Computed values

Calculations on a Zn atom (bonded to 5 O; to 4 O without the defect; 2.38 Å from the defect) at interstitial H (charge -1; as a hydroxyl; nearest metals Zn at 2.2 Å, Zn at 2.4 Å, Zn at 2.4 Å, Zn at 2.4 Å and Zn at 2.7 Å) in Ga-Zn-O in the amorphous phase (Ga:Zn at. ratio 1:2) with DFT (r2SCAN) (remark: such values missed their lab check; a learned potential made the glass; metals trap two of the electrons, and in HSE06 such forms are almost never as stable as charge +1; includes a lasting rearrangement of the glass) yield a ⁶⁷Zn NMR quadrupolar coupling parameter C_Q of 15.2 MHz and an electric field gradient asymmetry parameter of 0.33.
With LAK on r2SCAN geometries, we obtain for a Zn atom (bonded to 4 O; 3.57 Å from the defect) at an O vacancy holding one H (charge +1; as H on metal; the missing O was bonded to 1 Ga and 3 Zn; nearest metals Zn at 1.8 Å, Zn at 1.8 Å, Zn at 2.7 Å, Zn at 2.9 Å and Ga at 2.9 Å) in amorphous In-Ga-Zn-O (In:Ga:Zn = 1:3:6) (remark: such values missed their lab check; a learned potential made the glass; includes a lasting rearrangement of the glass) a ⁶⁷Zn NMR quadrupolar coupling parameter C_Q of -17.0 MHz.
With DFT (r2SCAN), we obtain for a Zn atom (bonded to 4 O; 3.09 Å from the defect) at an O vacancy holding one H (charge +1; as H on metal; the missing O was bonded to 2 Ga and 1 Zn; nearest metals Ga at 1.8 Å, Zn at 2.2 Å, Ga at 2.9 Å, Zn at 3.1 Å and Zn at 3.2 Å) in amorphous In-Ga-Zn-O (In:Ga:Zn = 1:1:2) (remark: such values missed their lab check; a learned potential made the glass; includes a lasting rearrangement of the glass) a ⁶⁷Zn NMR quadrupolar coupling parameter C_Q of -15.8 MHz and an electric field gradient asymmetry parameter of 0.61.
With HSE06 on r2SCAN geometries, we obtain for a Zn atom (with a share of the trapped electrons; neighbours O at 1.96, 1.97 and 2.04 Å; nearest metal Zn at 2.51 Å; 1.63 Å from the defect) at an O vacancy (charge 0; the missing O was bonded to 1 Ga and 3 Zn; nearest metals Zn at 1.5 Å, Zn at 1.6 Å, Zn at 1.6 Å, Ga at 2.6 Å and Zn at 3.2 Å) in Ga-Zn-O in the amorphous phase (Ga:Zn at. ratio 1:5) (remark: such values missed their lab check; a learned potential made the glass; the sign means little, as η is near 1) a ⁶⁷Zn NMR quadrupolar coupling parameter C_Q of 14.0 MHz and an electric field gradient asymmetry parameter of 0.89.
With HSE06 on r2SCAN geometries, we obtain for a Zn atom (bonded to 4 O; 3.74 Å from the defect) at interstitial H (charge +1; as a hydroxyl; nearest metals Ga at 2.6 Å, Ga at 2.6 Å, In at 2.7 Å, Zn at 2.8 Å and Ga at 2.8 Å) in amorphous In-Ga-Zn-O (In:Ga:Zn = 2:3:1) (remark: such values missed their lab check; a learned potential made the glass; includes a lasting rearrangement of the glass) a ⁶⁷Zn NMR quadrupolar coupling parameter C_Q of 27.8 MHz.
Calculations on a Zn atom (bonded to 4 O at 1.89 to 2.12 Å) in In-Zn-O in the amorphous phase (In:Zn at. ratio 1:2) (quenched sample no. 5, free of defects) with HSE06 on r2SCAN geometries (remark: such values missed their lab check; a learned potential made the glass) yield a ⁶⁷Zn NMR quadrupolar coupling parameter C_Q of -14.7 MHz.
Calculations on a Zn atom (bonded to 3 O and 1 H; to 4 O without the defect; 1.72 Å from the defect) at an O vacancy holding one H (charge -1; as H on metal; the missing O was bonded to 2 Ga and 1 Zn; nearest metals Ga at 1.2 Å, Ga at 1.8 Å, Zn at 2.1 Å, Ga at 3.4 Å and Ga at 3.7 Å) in Ga-Zn-O in the amorphous phase (Ga:Zn at. ratio 1:1) with HSE06 on r2SCAN geometries (remark: such values missed their lab check; a learned potential made the glass; metals trap two of the electrons) yield a ⁶⁷Zn NMR quadrupolar coupling parameter C_Q of 15.8 MHz.
Calculations on a Zn atom (bonded to 5 O; 3.96 Å from the defect) at interstitial H (charge +1; as a hydroxyl; nearest metals Zn at 2.4 Å, Zn at 2.4 Å, Zn at 2.5 Å, Zn at 2.5 Å and In at 3.0 Å) in In-Zn-O in the amorphous phase (In:Zn at. ratio 1:3) with LAK on r2SCAN geometries (remark: such values missed their lab check; a learned potential made the glass; includes a lasting rearrangement of the glass) yield a ⁶⁷Zn NMR quadrupolar coupling parameter C_Q of 28.5 MHz.
Calculations on a Zn atom (bonded to 4 O; 3.49 Å from the defect) at interstitial H (charge -1; as a hydroxyl; nearest metals In at 2.6 Å, In at 2.8 Å, In at 2.8 Å, In at 2.8 Å and In at 3.2 Å) in amorphous In-Zn oxide (In:Zn = 2:1) with HSE06 on r2SCAN geometries (remark: such values missed their lab check; a learned potential made the glass; it may ionize in a larger cell; metals trap two of the electrons, and in HSE06 such forms are almost never as stable as charge +1; includes a lasting rearrangement of the glass) yield a ⁶⁷Zn NMR quadrupolar coupling parameter C_Q of 27.7 MHz.
With DFT (r2SCAN), we obtain for a Zn atom (bonded to 4 O; 3.25 Å from the defect) at interstitial H (charge -1; as a hydroxyl; nearest metals Zn at 2.4 Å, Ga at 2.4 Å, Zn at 2.4 Å, Zn at 2.7 Å and Ga at 3.1 Å) in amorphous In-Ga-Zn oxide (In:Ga:Zn = 2:1:3) (remark: such values missed their lab check; a learned potential made the glass; it may ionize in a larger cell; metals trap two of the electrons, and in HSE06 such forms are almost never as stable as charge +1) a ⁶⁷Zn NMR quadrupolar coupling parameter C_Q of 24.9 MHz and an electric field gradient asymmetry parameter of 0.34.
Calculations on a Zn atom (bonded to 4 O; 2.57 Å from the defect) at interstitial H (charge -1; as a hydroxyl; nearest metals Zn at 2.4 Å, Zn at 2.4 Å, Zn at 2.5 Å, Zn at 2.6 Å and Zn at 2.6 Å) in In-Zn-O in the amorphous phase (In:Zn at. ratio 1:5) with LAK on r2SCAN geometries (remark: such values missed their lab check; a learned potential made the glass; it may ionize in a larger cell; metals trap two of the electrons, and in HSE06 such forms are almost never as stable as charge +1; includes a lasting rearrangement of the glass) yield a ⁶⁷Zn NMR quadrupolar coupling parameter C_Q of 21.0 MHz.
Calculations on a Zn atom (bonded to 4 O; 2.60 Å from the defect) at interstitial H (charge -1; as a hydroxyl; nearest metals Zn at 2.5 Å, In at 2.5 Å, Zn at 2.5 Å, In at 2.6 Å and Zn at 2.6 Å) in amorphous InGaZnO4 (cooled at 3 K/ps) with LAK on r2SCAN geometries (remark: such values missed their lab check; a learned potential made the glass; it may ionize in a larger cell; metals trap two of the electrons, and in HSE06 such forms are almost never as stable as charge +1; includes a lasting rearrangement of the glass) yield a ⁶⁷Zn NMR quadrupolar coupling parameter C_Q of -16.7 MHz.
Calculations on a Zn atom (neighbours O at 1.95, 1.97, 1.98 and 2.13 Å; nearest metal Ga at 2.95 Å; 2.15 Å from the defect) at interstitial H (charge +1; as a hydroxyl; nearest metals Zn at 2.2 Å, Zn at 2.4 Å, In at 2.6 Å, Zn at 2.6 Å and Ga at 2.9 Å) in amorphous In-Ga-Zn oxide (In:Ga:Zn = 1:3:2) with LAK on r2SCAN geometries (remark: such values missed their lab check; a learned potential made the glass; the sign means little, as η is near 1) yield a ⁶⁷Zn NMR quadrupolar coupling parameter C_Q of 19.9 MHz and an electric field gradient asymmetry parameter of 0.94.
Calculations on a Zn atom (bonded to 4 O; 2.49 Å from the defect) at an O vacancy holding two H (charge +2; as one H on metal and a hydroxyl; the missing O was bonded to 2 In and 2 Zn; nearest metals In at 1.9 Å, Zn at 2.1 Å, Zn at 2.2 Å, Ga at 3.1 Å and In at 3.2 Å) in amorphous In-Ga-Zn oxide (In:Ga:Zn = 1:1:4) with HSE06 on r2SCAN geometries (remark: such values missed their lab check; a learned potential made the glass) yield a ⁶⁷Zn NMR quadrupolar coupling parameter C_Q of 19.4 MHz.
With HSE06 on r2SCAN geometries, we obtain for a Zn atom (bonded to 4 O and 1 H; to 5 O without the defect; 1.97 Å from the defect) at an O vacancy holding one H (charge -1; as H on metal; the missing O was bonded to 1 In, 1 Ga and 2 Zn; nearest metals Zn at 1.9 Å, Zn at 2.0 Å, Ga at 2.2 Å, In at 2.2 Å and Ga at 3.4 Å) in amorphous In-Ga-Zn oxide (In:Ga:Zn = 1:4:1) (remark: such values missed their lab check; a learned potential made the glass; metals trap two of the electrons, and in HSE06 such forms are almost never as stable as charge +1; includes a lasting rearrangement of the glass) a ⁶⁷Zn NMR quadrupolar coupling parameter C_Q of 17.1 MHz.
Calculations on a Zn atom (neighbours O at 1.91, 1.91 and 2.09 Å; H at 1.64 Å; nearest metal Zn at 3.05 Å; 1.64 Å from the defect) at interstitial H (charge -1; as H on metal; nearest metals Zn at 1.6 Å, In at 1.9 Å, In at 2.8 Å, Ga at 3.1 Å and In at 3.4 Å) in amorphous In-Ga-Zn-O (In:Ga:Zn = 3:2:1) with HSE06 on r2SCAN geometries (remark: such values missed their lab check; a learned potential made the glass; usually not the lowest form at this charge; includes a lasting rearrangement of the glass) yield a ⁶⁷Zn NMR quadrupolar coupling parameter C_Q of 23.3 MHz and an electric field gradient asymmetry parameter of 0.64.